- LaY2C3O9F3 [Amm2, #38]: r2SCANh (remark: doubtful: the step to a band edge, which was taken from another method's bands, may not hold here) calculated band gap 6.35 eV
- KSrTlCl6 [P312]: DFT (r2SCAN) volume 32.9 Å³ per atom